Calculated properties

Compound	Space group	System	observed	Functional	Remark	Result
CoAg3Zn4	P4/mmm	(110) surface, 4.0 Å film	-	MACE-MPA-0 (machine-learned potential)	-	surface energy γ 0.9 J m⁻²
Y6MoO12	R-3	S substituting for O (next to 4 Y), 1 in 36	-	r2SCAN	-	a-axis lattice constant 9.820 angstrom; c lattice constant 9.347 angstrom; avg. dopant–NN distance (4 neighbors) 2.558 angstrom; change in average atomic volume 2.082 %
magnesium carbide (MgC₂)	#136	point defect Cd_Mg, site fraction 1/16	-	HSE06	-	substitution energy E_sub 2.0 eV
lead tin selenide (Pb₅Sn₂Se₇)	#71	neutral point defect V_Se (site 3 of 4), 28-atom supercell, referenced to the pure elements	-	MACE-MPA-0 (machine-learned potential)	-	defect formation energy 1.9 eV
Sc₂H₂ClBr₃	#156	point defect S_Br (site 3 of 3), site fraction 1/12	-	r²SCAN+D3(BJ)	doubtful: the moment doesn't fit the electron count, so bands are partly filled on this k-mesh	total magnetization of the cell 0.556 μ_B; maximum spin magnetic moment on a single atom 0.190 μ_B
strontium nickel germanide (SrNi₂Ge₂)	#139	-	band gap 0 eV (ThCr2Si2 type, a metal, no gap)	rVV10	-	theoretical band gap E_g 0.0 eV
cubic perovskite SrFeO3	Pm-3m	Al substituting for Fe, 1 in 8	-	r²SCAN+rVV10	-	DOS near E_F (about ±0.4 eV) 0.135 states/eV per atom; total magnetization of the cell 26.6 μ_B; maximum spin magnetic moment on a single atom 3.304 μ_B
MoCuAl4	P4/mmm	V substituting for Mo, 1 in 4	-	PBEsol+DMFT	-	highest long-lived on-site d-electron moment in the paramagnetic (PM) phase 1.530 μ_B; largest instantaneous d-electron local moment 2.429 μ_B